Computed values

Crystal, Space group, Theory, Single-crystal elastic constant C44 [GPa], VRH Poisson's ratio, Isotropic aggregate VP [km/s], Shear sound speed (polycrystalline) [km/s], Debye characteristic temperature from elastic data [K]
SnGaZn2Zr2, P-6m2, PET-OMAD-S (machine-learned potential), 77.73, 0.264, 4.920, 2.785, 352.4